Simulation summary

Sn3S4Se2, sheet, +3% biaxial strain in its plane
functional: DFT (r2SCAN)
remark: doubtful
mean electron effective mass: 0.38 m_e

In$_{5}$N$_{3}$As$_{2}$ (space group R3m)
functional: BEEF-vdW
remark: doubtful: it includes the strain energy of another functional's geometry
formation energy: 0.2 eV/atom